Calculated properties

At the DFT (PBE) level, the (100) surface of Li4Mg (space group C2/m) (20.5 Å film) shows a vacuum work function of 3.1 eV.